Simulation summary

* Ta-Nb compound Ta7Nb2 (space group P-3m1): r²SCAN volume 18.1 A^3/atom
* V-Fe-Ni compound VFe2Ni (space group P4/mmm): r²SCAN CIELAB lightness L* 84, color coordinate a* -2, yellowness (b*) 3, C*_ab 3
* Zr-Pd-Zn compound Zr3Pd3Zn2 (space group P63/mcm): r²SCAN V_zz(Zr) -2.97 ×10²¹ V/m², η of the EFG at Zr 0.87, abs(C_Q) for Zr 12.6 MHz, highest zero-field quadrupole resonance frequency of the Zr nuclei 3.42 MHz, V_zz(Pd) 2.45 ×10²¹ V/m², η of the EFG at Pd 0.75
* Lu-Pd-Ga compound LuPdGa2 (space group Cmcm): r²SCAN CIELAB lightness L* 79, color coordinate a* -2, yellowness (b*) 5, C*_ab 5
* Sr6Sn2N (strontium tin nitride) (space group Fm-3m): r²SCAN average Bader volume per Sr atom 23.1 Å^3, average Bader volume per Sn atom 64.2 Å^3, average Bader volume per N atom 19.2 Å^3
* CsPrSe2O8 (space group P-3): r²SCAN conduction-band effective mass parallel to the ab plane 0.61 m_e, m_e* along c 0.68 m_e
* Au-Zn compound Au5Zn2 (space group Ibam): r²SCAN R at λ = 450 nm 65 %, R at λ = 550 nm 69 %, R at λ = 633 nm 75 %, R at λ = 650 nm 76 %
* HfHg3Se2F6 (space group P-3m1): r²SCAN E_hull 0.0 meV/atom, cohesion energy 3.82 eV per atom, mass density 7.53 g/cm3, E_form (SOC) -2.307 eV per atom